Formula & Case & Method & Remark & Result \\
\hline
wurtzite Al0.67Sc0.33N with Hf on 2.08% of the cation sites and C on 2.08% of the anion sites & stress-free, one quasi-random Al31Sc16HfCN47 cell, uniform polarization reversal through the layered hexagonal structure & HSE06 on r2SCAN+rVV10 geometries & not checked against measurements & polarization switching barrier 78.2 meV per formula unit \\
polar orthorhombic (Pca21) Hf0.5Zr0.5O2 with Sc on 9.38% of the cation sites and V on 9.38% of the cation sites & stress-free, one quasi-random Hf13Zr13Sc3V3O64 cell, uniform polarization reversal with oxygen crossing the cation planes, through Pbcm & r²SCAN & not checked against measurements & polarization switching barrier 131.9 meV per formula unit; energy difference between the reversed and initial states at fixed dopant positions 1.0 meV per formula unit; ferroelectric polarization P$_s$ along c, half of the total reversal 2P_s 78.4 μC/cm² \\
wurtzite Al$_{0.67}$Sc$_{0.33}$N containing 16.7 at.% yttrium relative to total cations & (0001) film with ε$_{xx}$ = ε$_{yy}$ = -3% in the film plane, one Al$_{24}$Sc$_{16}$Y$_8$N$_{48}$ SQS supercell, all dipoles reversed together via the layered hexagonal structure & r2SCAN+rVV10 & not checked against measurements & polarization switching barrier 328.6 meV per formula unit; energy difference between the reversed and initial states at fixed dopant positions -0.6 meV per formula unit \\
Al/Nb co-substituted Pca2₁ HfO$_2$ (Al on 6.25% of cation sites, Nb on 6.25% of cation sites) & biaxially strained (0%) (001) film, single Hf$_{28}$Al$_2$Nb$_2$O$_{64}$ SQS, coherent polarization reversal through the tetragonal structure & r2SCAN+rVV10 & not checked against measurements; the tetragonal structure is distorted & polarization switching barrier 51.1 meV per formula unit; energy difference between the reversed and initial states at fixed dopant positions 3.1 meV per formula unit; ferroelectric polarization P$_s$ along c, half of the total reversal 2P_s 49.2 μC/cm² \\
wurtzite-type Zn$_{0.67}$Mg$_{0.33}$O containing Sc at 4.17% of cation sites and charge-balancing cation vacancies at 2.08% of cation sites & σ = 0, Zn$_{29}$Mg$_{16}$Sc$_2$O$_{48}$ SQS (one configuration), homogeneous P reversal, wurtzite → h-BN-like → inverted wurtzite & r²SCAN & not checked against measurements & polarization switching barrier 31.9 meV per formula unit; energy difference between the reversed and initial states at fixed dopant positions -0.2 meV per formula unit \\
polar orthorhombic Hf$_{0.5}$Zr$_{0.5}$O$_2$ (space group Pca2₁) & (011)-oriented film at -2% epitaxial strain, biaxial, one Hf$_{16}$Zr$_{16}$O$_{64}$ special quasirandom structure, uniform switching through the Pbcm phase, oxygen ions passing through the cation planes & PBEsol & not checked against measurements & polarization switching barrier 139.8 meV per formula unit; ferroelectric polarization P$_s$ along c, half of the total reversal 2P_s 65.4 μC/cm² \\
HfO$_2$:Tm (Pca2₁, 6.25% cation-site substitution, 1.56% of O sites vacant for charge balance) & unstressed, one Hf$_{30}$Tm$_2$O$_{63}$ SQS, uniform polarization inversion, SA-type oxygen displacement across the cation planes, Pbcm structure on the path & LDA & not checked against measurements & polarization switching barrier 164.0 meV per formula unit; energy difference between the reversed and initial states at fixed dopant positions 2.5 meV per formula unit; ferroelectric polarization P$_s$ along c, half of the total reversal 2P_s 66.9 μC/cm² \\
wurtzite AlN with 12.5% B and 12.5% Gd on the cation sublattice & zero stress, single Al$_{36}$B$_6$Gd$_6$N$_{48}$ SQS, lowest-energy unconstrained switching path found, 48 f.u. reversed & r²SCAN & not checked against measurements & polarization switching barrier 36.0 meV per formula unit \\
wurtzite GaN with 8.33% Zn and 8.33% Ti on the cation sublattice & (0001) film with ε$_{xx}$ = ε$_{yy}$ = +2% in the film plane, one Ga$_{40}$Zn$_4$Ti$_4$N$_{48}$ SQS supercell, all dipoles reversed together via the layered hexagonal structure & LDA & not checked against measurements & polarization switching barrier 365.0 meV per formula unit; energy difference between the reversed and initial states at fixed dopant positions 0.5 meV per formula unit; ferroelectric polarization P$_s$ along c, half of the total reversal 2P_s 126.2 μC/cm² \\
Y/V co-substituted Pca2₁ ZrO$_2$ (Y on 6.25% of cation sites, V on 6.25% of cation sites) & stress-free, one Zr$_{28}$Y$_2$V$_2$O$_{64}$ SQS, homogeneous ferroelectric reversal along the tetragonal-mediated path & PBEsol & not checked against measurements; probably an upper bound & polarization switching barrier 8.4 meV per formula unit \\
Hf$_{0.5}$Zr$_{0.5}$O$_2$:Ga (Pca2₁, 12.5% cation-site substitution, 3.12% of O sites vacant for charge balance) & (111)-oriented film at 0% epitaxial strain, biaxial, one Hf$_{14}$Zr$_{14}$Ga$_4$O$_{62}$ special quasirandom structure, uniform switching through the Pbcm phase, oxygen ions passing through the cation planes & r²SCAN & not checked against measurements; includes an atom's hop to another site & polarization switching barrier 148.4 meV per formula unit; energy difference between the reversed and initial states at fixed dopant positions 17.7 meV per formula unit; ferroelectric polarization P$_s$ along c, half of the total reversal 2P_s 77.1 μC/cm² \\
wurtzite GaN with 8.33% Mg and 8.33% Ti on the cation sublattice & (0001) film with ε$_{xx}$ = ε$_{yy}$ = +2% in the film plane, one Ga$_{40}$Mg$_4$Ti$_4$N$_{48}$ SQS supercell, all dipoles reversed together via the layered hexagonal structure & HSE06 on r2SCAN+rVV10 geometries & not checked against measurements & polarization switching barrier 365.1 meV per formula unit \\
w-Zn0.67Mg0.33O containing uncompensated V_O at 4.17% of the O sites & stress-free, single Zn32Mg16O46 special quasirandom structure, collective polarization reversal through the hexagonal-BN-like intermediate & HSE06 on r2SCAN+rVV10 geometries & not checked against measurements & polarization switching barrier 75.3 meV per formula unit \\
wurtzite AlN with Ca on 16.7% of the cation sites and Zr on 16.7% of the cation sites & (0001) film at -2% biaxial strain, one quasi-random Al32Ca8Zr8N48 cell, uniform polarization reversal through the layered hexagonal structure & r²SCAN & not checked against measurements & polarization switching barrier 429.5 meV per formula unit; energy difference between the reversed and initial states at fixed dopant positions -14.7 meV per formula unit; ferroelectric polarization P$_s$ along c, half of the total reversal 2P_s 122.4 μC/cm² \\
Y/V co-substituted Pca2₁ ZrO$_2$ (Y on 3.12% of cation sites, V on 3.12% of cation sites) & unstressed, one Zr$_{30}$YVO$_{64}$ SQS, uniform polarization inversion, SA-type oxygen displacement across the cation planes, Pbcm structure on the path & PBEsol & not checked against measurements & polarization switching barrier 127.7 meV per formula unit; energy difference between the reversed and initial states at fixed dopant positions -0.9 meV per formula unit; ferroelectric polarization P$_s$ along c, half of the total reversal 2P_s 70.6 μC/cm² \\
wurtzite AlN with 16.7% Zn and 16.7% Zr on the cation sublattice & (0001) film with ε$_{xx}$ = ε$_{yy}$ = -2% in the film plane, one Al$_{32}$Zn$_8$Zr$_8$N$_{48}$ SQS supercell, all dipoles reversed together via the layered hexagonal structure & LDA & not checked against measurements & polarization switching barrier 420.7 meV per formula unit; energy difference between the reversed and initial states at fixed dopant positions -8.0 meV per formula unit; ferroelectric polarization P$_s$ along c, half of the total reversal 2P_s 131.5 μC/cm² \\